According to PET-OMat-S (machine-learned potential), NiPdMn2 (I4/mmm) (remark: not the ground state; doubtful: the cell and its end members may not have kept one structure) has an energy relative to the composition-weighted average of NiMn and PdMn in their Pm-3m forms of 50.59 meV/atom.